Calculated properties

Crystal  Space group  System  Theory  Remark  Result
Ta5Mo4Pt  P4/mmm  (101) surface, 6.3 Å film  HISS  -  vacuum work function 3.6 eV
trigonal La₂Cu₃Ga₆  #157  neutral Cu on the Ga site (Cu(Ga)) (3-fold site), 33-atom cell, chemical potentials of the pure elements  DFT (PBEsol)  -  defect formation enthalpy ΔH_f 1.0 eV
(100) tetragonal La₂Ni₂Ga surface  #127  thickness t = 3.6 Å  DFT (r2SCAN)  -  γ_surf 1.0 J/m2
monoclinic Ta₂MoCN₂  #6  -  vdW-DF  -  electronic DOS in a window of about ±0.4 eV centered on the Fermi energy 0.223 states/eV per atom
trigonal Sr₃Fe₂GaO₉  #164  substitutional Ni on the Fe site (Ni(Fe)), on 1 of 6 sublattice sites  hybrid DFT (HSE06)  -  electronic DOS in a window of about ±0.4 eV centered on the Fermi energy 0.081 states/eV per atom; spin polarization around the Fermi energy 87.58 %; net magnetic moment of the simulation cell (spin only) 17 μB; largest on-site spin moment 3.223 μB
tetragonal IrCu₈  #139  -  rMS-RPBEl  doubtful: it includes the strain energy of another functional's geometry  E_form 0.1 eV/atom
ScV2B6  P6/mmm  Zr substituting for V, 1 in 12  hybrid DFT (HSE06)  -  electronic DOS in a window of about ±0.4 eV centered on the Fermi energy 0.230 states/eV per atom
monoclinic Sn₄SSe₇  #8  two-dimensional crystal, 2 ML  r2SCAN-L  doubtful  ionization potential 6.1 eV
La2SnO  P4/nmm  -  hybrid DFT (HSE06)  doubtful: it includes the strain energy of another functional's geometry  E_form -2.0 eV/atom
(112̄0) trigonal Co₂Ag₃Cu surface  #156  thickness t = 4.0 Å  PBEsol+DMFT  -  largest local d moment surviving at long times in the paramagnet 1.813 μB; largest instantaneous d-shell magnetic moment 1.934 μB
MgIn2Po4  I-42m  (101) surface, 11.4 Å film  DFT (PBEsol)  -  ionization potential 4.8 eV
(101̄0) hexagonal La₃Pd₂CuAl₃ surface  #189  thickness t = 12.5 Å  r2SCAN+SOC  -  vacuum work function 2.5 eV
orthorhombic Ca₂IrO₄  #65  -  DFT (r2SCAN)  -  E_form -2.2 eV/atom
orthorhombic La₂NiSn₄  #38  -  WC  -  electronic DOS in a window of about ±0.2 eV centered on the Fermi energy 0.503 states/eV per atom
trigonal GdAl₂Si₂  #164  substitutional Ca on the Gd site (Ca(Gd)), on 1 of 6 sublattice sites  DFT (PBEsol)  -  electronic DOS in a window of about ±0.4 eV centered on the Fermi energy 0.648 states/eV per atom; spin polarization around the Fermi energy -54.24 %; net magnetic moment of the simulation cell (spin only) 35.1 μB; largest on-site spin moment 6.971 μB
monoclinic MgHgS₂  #8  -  PET-OMAD-S (machine-learned potential)  -  E_form -0.8 eV/atom
HfTa2Ge2  P4/mbm  -  DFT (PBEsol)  -  elastic Debye temperature θ_D 364.8 K
Zr2SnPtSe8  P3m1  neutral O interstitial, 36-atom cell  HSE06+D3(BJ)  -  calculated largest eigenvalue gap in the neighborhood of the Fermi level 0.357 eV; calculated energy separation between the highest filled and lowest empty states 0.357 eV
cubic HfFe₄Ni  #216  -  DFT (r2SCAN)  -  magnetic moment 1.6 μ_B/atom
(110) tetragonal Y₃NbRu₄ surface  #123  thickness t = 6.9 Å  hybrid DFT (HSE06)  -  calculated bandgap energy 0.0 eV
cubic Cs₂KRhF₆  #225  -  r2SCAN+SOC  doubtful: it includes the strain energy of another functional's geometry  E_form -2.7 eV/atom
(112̄0) rhombohedral AuSb surface  #166  thickness t = 6.1 Å  DFT (PBEsol)  -  electronic DOS in a window of about ±0.2 eV centered on the Fermi energy 0.590 states/eV per atom
hP12-tungsten diboride  -  substitutional Ta on the W site (Ta(W)), on 1 of 16 sublattice sites  vdW-DF-cx  -  electronic DOS in a window of about ±0.4 eV centered on the Fermi energy 0.264 states/eV per atom
(112̄0) hexagonal K₄MgCdSn₂ surface  #187  thickness t = 13.0 Å  HSE12s  -  ionization potential 3.0 eV